crystal & case & method & remark & result \\
\hline
amorphous oxide of In and Ga in the atomic ratio 1:5 & O atom (neighbours Ga at 1.86 Å (which has 4 O), Ga at 2.00 Å (5 O), Ga at 2.05 Å (5 O), In at 2.42 Å (6 O); 2.88 Å from the defect) at interstitial H (charge -1; as H on metal; nearest metals Ga at 1.9 Å, In at 1.9 Å, Ga at 3.0 Å, Ga at 3.2 Å and Ga at 3.5 Å) & HSE06 ΔSCF on r²SCAN geometries & not checked against measurements; a learned potential made the glass; usually not the lowest form at this charge; without the cell's charged background, about 0.2 eV higher per unit of positive charge & core-electron binding energy shift ΔCEBE of O 1s from the O mean in the defect-free film 0.54 eV \\
hexagonal BN & O incorporated on the N sublattice next to antisite N on the B sublattice, at the measured lattice, charge +1, atom: O with 2 B at 1.38 Å, part of the defect & HSE06 ΔSCF on r²SCAN geometries & such values missed their lab check & ΔE$_B$(O 1s) relative to O_N (q = +1) -3.28 eV \\
amorphous Al$_2$O$_3$ film with Mo(110) top and bottom electrodes and 6.2 × 10¹⁴ cm⁻² of extra oxygen & O atom (bonded to 3 Al at 1.76 to 1.94 Å; 2.7 Å from the defect's centre; 3.6 Å into the amorphous Al2O3 from the electrode's outer plane) at interstitial Cl (2.2 Å into the amorphous Al2O3 from the electrode's outer plane) in a stack & LAK ΔSCF on r²SCAN geometries & atoms' shifts narrowly missed their lab check; one small model of the interface; the stack has a lower, rebuilt form; includes a wider rearrangement of the stack; the shift's zero is unsure by a few tenths of an eV & O 1s binding energy shift with respect to the average in defect-free amorphous Al$_2$O$_3$ at 3–5.5 Å from the metal -0.59 eV \\
amorphous In-Ga-Zn-O (In:Ga:Zn = 3:2:1) & O atom (neighbours In at 2.11 Å (which has 6 O), In at 2.16 Å (6 O), Zn at 2.27 Å (5 O), In at 2.32 Å (6 O)), pristine, quenched model 3 & LAK ΔSCF on r²SCAN geometries & not checked against measurements; a learned potential made the glass & core-electron binding energy shift ΔCEBE of O 1s from the O mean in the defect-free film -0.52 eV \\
α-cristobalite SiO$_2$(101) surface with 4.9 single silanol groups per nm² & O atom (in H2IO3Si; bonded to 2 O) of the adsorbed product of the step O-SiH2I* + O3 → O-SiHI(OOOH)* (earlier: SiH2I2 binds at O-H and loses I as HI), coverage 0.61 × 10¹⁴ cm⁻² & r²SCAN ΔSCF on r²SCAN+rVV10 geometries & not checked against measurements; the product may have lower forms; less sure, as electrons probably drifted into a level that the hole pulls down & ΔBE O 1s (ref. O bonded to 2 O in gas-phase O$_3$) -6.10 eV; ΔBE_fs(O 1s) relative to O bonded to 2 O in gas-phase O$_3$ -1.95 eV \\
monoclinic HfO2(001) on amorphous SiO2 & O atom (bonded to 4 Hf at 2.17 to 2.24 Å; 3.1 Å from the defect's centre; 2.6 Å into the monoclinic HfO2 from the interface) at an O vacancy (charge -1; spin moment 1 μB; 0.8 Å into the monoclinic HfO2 from the interface) in a stack & HSE06 ΔSCF & atoms' shifts narrowly missed their lab check; one small model of the interface; the mean of any spin-split line & O 1s core-level shift (CLS) referenced to the mean binding energy within the m-HfO$_2$ in the absence of the defect -0.28 eV \\
amorphous In-Ga-Zn-O (In:Ga:Zn = 1:2:1) & O atom (neighbours Zn at 1.92 Å (which has 4 O), Ga at 1.99 Å (5 O), Ga at 2.09 Å (6 O), In at 2.18 Å (6 O)), pristine, quenched model 8 & HSE06 ΔSCF on r²SCAN geometries & not checked against measurements; a learned potential made the glass & core-electron binding energy shift ΔCEBE of O 1s from the O mean in the defect-free film -0.27 eV \\
hydroxylated monoclinic HfO2(-111), with 2.3 terminal OH and 2.3 bridging OH per nm² & O atom (in C6H15O3Ti; bonded to H and Ti, and to Hf of the surface) of the adsorbed product of the step O-Ti(OiPr)3* + H2O → O-Ti(OH)(OiPr)2* + iPrOH (earlier: Ti(OiPr)4 binds at O-H and loses OiPr as iPrOH), coverage 0.76 per nm² & PBEsol ΔSCF on r²SCAN+rVV10 geometries & not checked against measurements; the product may have lower forms & O 1s binding energy shift relative to O bonded to 2 H in gas-phase H$_2$O -2.69 eV \\